Simulation summary

Bi$_{8}$Se$_{3}$S in P3m1; PET-OMAD-S (machine-learned potential); incompressibility 46 GPa